First-principles data

According to r2SCAN, a (041)-oriented surface of Mn2Pd5Zn (space group Pbam, orthorhombic) has a work function of 4.60 eV.